Calculated properties

r2SCAN run on GaAs (#216), V_Ga at the Ga core of the Lomer edge dislocation, Burgers vector 1/2⟨110⟩, line along ⟨110⟩, glide plane (001), core structure: 5/7 ring, one defect per 16.0 Å of line (remark: this method missed its lab check in Si; may be much too strong, as the cell's other dislocations add to the shear; includes the potential of a charged line, which depends on the cell; the crystal between the cell's cores is strongly sheared; a neighbour fills the vacancy at the core or in the bulk) finished: defect–dislocation binding energy at EF = EV + 0.24 eV, positive for attraction = 1.96 eV, defect–dislocation binding energy at EF = EV + 0.37 eV, positive for attraction = 1.37 eV